Calculated properties

Calculations on VSi (space group Fm-3m) with RPBE yield a V/N of 14.9 Å^3/atom.

With EAM (force field), we obtain for TiTaCu2 (space group Pmm2) (remark: doubtful: it relaxed to a cell whose proportions differ from the given one's by over 8%) a V/N of 14.8 Å^3/atom.